compound; case; functional; remark; result
bare Ru(0001); "reaction [C2H3O2]* + Hf(NO3)4 → NO3* + [C2H3O2]Hf(NO3)3* at a full inhibitor layer of acetic acid (bound by AcOH → C2H3O2* + ½ H2; 7.6 per nm²), 1.57 nm² cell"; rev-vdW-DF2//r2SCAN+rVV10; "not checked against measurements; a product has no bond to the surface, and might desorb"; final-state energy with products adsorbed, relative to reactants at infinite separation -1.11 eV
loss of a C atom from CHC* to the Al/Sc-terminated Al3Sc(111) surface, leaving CH* + C*; -; rev-vdW-DF2; "not checked against measurements; an adsorbed atom has sunk below the surface"; reaction energy E_rxn, non-interacting separate adsorbates -0.34 eV
IrHF5* dissociation to IrF5* + H* on the IrAl(110) surface exposing both Al and Ir; -; optB88-vdW//rev-vdW-DF2; this method puts whole depositions too far uphill; reaction energy E_rxn, non-interacting separate adsorbates -0.94 eV
Ni(CH3C(O)CHC(CH2)O)* → Ni* + CH3C(O)CHC(CH2)O* on the Si-terminated NiSi2(111) surface; -; RPBE//rev-vdW-DF2; this method puts whole depositions too far uphill; reaction energy E_rxn, non-interacting separate adsorbates 0.09 eV
splitting of SiFCH3* into CH3* and SiF* on the TaSi2(10-12) surface with silicon as the outermost layer; -; optB88-vdW//rev-vdW-DF2; not checked against measurements; reaction energy E_rxn, non-interacting separate adsorbates -0.17 eV
the reaction CH3CHCH* → CH3CCH* + H* on Si-terminated C49-TiSi2(021) (axes a < c < b); -; rev-vdW-DF2; not checked against measurements; reaction energy E_rxn, non-interacting separate adsorbates 0.26 eV
the reaction SiClF* → SiF* + Cl* on Si-terminated Mo5Si3(110); -; RPBE//rev-vdW-DF2; not checked against measurements; reaction energy E_rxn, non-interacting separate adsorbates -0.08 eV
surface step SiH3Cl(ads) → SiH2Cl(ads) + H(ads) on CsCl-structured RuSi(110) with mixed Ru/Si termination; -; r2SCAN+rVV10//rev-vdW-DF2; not checked against measurements; reaction energy E_rxn, non-interacting separate adsorbates 0.03 eV
bare W(110); "reaction Hf(NEtMe)4 → C12H31HfN4* + H* (by C-H scission; Hf(NEtMe)4 = tetrakis(ethylmethylamido)hafnium) at a full inhibitor layer of butylphosphonic acid (bound by BuPO3H2 → PC4H10O3* + ½ H2; 5.4 per nm²), less one molecule per cell,, 1.48 nm² cell"; optB88-vdW//r2SCAN+rVV10; "not checked against measurements; the reference layer relaxed to a lower form"; final-state energy with products adsorbed, relative to reactants at infinite separation 1.55 eV
a-Al2O3 with an OH site density of 7.2 sites/nm²; "reaction O-[C3H9Si]* + Hf(NMe2)4 → O-Hf(NMe2)3* + [C3H9Si]NMe2 (Hf(NMe2)4 = tetrakis(dimethylamido)hafnium) at a full inhibitor layer of (dimethylamino)trimethylsilane (bound by SiMe3(NMe2) + H* → SiC3H9* + C2H7N; 2.7 per nm²), 1.11 nm² periodic slab model"; rev-vdW-DF2//r2SCAN+rVV10; "not checked against measurements; one patch of a glass that a learned potential made; the slab has a lower form"; "final-state energy with products adsorbed, relative to reactants at infinite separation 0.42 eV; overall reaction energy, separated reactants to separated products -0.13 eV"
glassy LaAlO3; reaction La-O + NH3 → La-NH2 + H-O of one molecule with one La-O bond, one bond chosen for a low-lying TS, d(La–O) = 2.28 Å, ∠La–O–La = 103° and 114° from this bond, 6 O on the attacked La, 3 La on the leaving O; r2SCAN on r2SCAN+rVV10 geometries; "the same calculation in r2SCAN+rVV10 missed its lab check on reaction energies; a learned potential made the glass; other bonds change too; the search is unsure in glasses with a metal; the attacked bond doesn't fully break"; energy of the product minus that of the free molecule plus the empty glass -0.18 eV
bare TiN(100); "reaction MoF6 → MoF6* (between the inhibitors) at a full inhibitor layer of aniline (bound by aniline → C6H6N* + ½ H2; 4.5 per nm²), less one molecule per cell,, 1.78 nm² cell"; r2SCAN+rVV10; not checked against measurements; final-state energy with products adsorbed, relative to reactants at infinite separation -4.78 eV
otherwise unpassivated Si(001)-(2×1) with Ge in the topmost layer; "reaction C(CH3)3* → H* + CH2C(CH3)2(g) (β-hydride elimination; the group's β H atom goes to a surface Ge atom that is two bonds from its site) at the two atoms of one dimer (Ge-C(CH3)3 and Ge-H), 2.36 nm² simulation cell"; HSE06-D3(BJ)//r2SCAN+rVV10; "not checked against measurements; a state with two lone dangling bonds may have a lower, spin-polarized form"; E_rxn, adsorbed final state, no desorption 0.94 eV
N(CH3)2* dissociation to CH3NCH2* + H* on the NiAl(110) surface exposing both Al and Ni; -; r2SCAN+rVV10//rev-vdW-DF2; not checked against measurements; reaction energy E_rxn, non-interacting separate adsorbates 0.04 eV
surface reaction Al(CH3CH(CH2)CH3)3(ads) + CoCl2(ads) → Al(CH3CH(CH2)CH3)3Cl(ads) + CoCl(ads) on Al/Co-terminated CoAl(110); -; rev-vdW-DF2; "this method puts whole depositions too far uphill; the program warned about an electronic state"; reaction energy E_rxn, non-interacting separate adsorbates 0.02 eV
CH3NCH2* dissociation to CH3NCH* + H* on the CoSi(100) surface exposing both Co and Si; -; RPBE//rev-vdW-DF2; not checked against measurements; reaction energy E_rxn, non-interacting separate adsorbates 0.17 eV